According to DFT-r2SCAN, orthorhombic FeGe (No. 71) has a shear modulus of 83 GPa and a Young's modulus of 203 GPa.
According to DFT-r2SCAN, cubic Ni$_4$Si$_7$P (No. 215) has a net magnetic moment of 0.00 μB per atom.
According to DFT-r2SCAN, hexagonal Hf$_3$SnC$_2$ (0001) (No. 194) has an adsorption energy of whole H2O in r2SCAN of -0.83 eV.
At the DFT-r2SCAN level, hexagonal Ti$_9$In$_4$C$_6$ (No. 194) shows a formation energy of -0.83 eV per atom.